Simulation summary

According to transition-state theory on rev-vdW-DF2//r2SCAN+rVV10, butanal adsorbed on methylated amorphous SiO$_{2}$ with 2.8 Si-CH$_{3}$/nm² and 1.4 OH/nm² (model of SiOCH) (1.45 nm² supercell, gas pressure 10 Pa) (remark: not checked against measurements; one patch of a glass that a learned potential made; the slab may have a lower form) has a log10 of the equilibrium fractional coverage by the intact molecule, ignoring reactions (250 °C) of -6.3.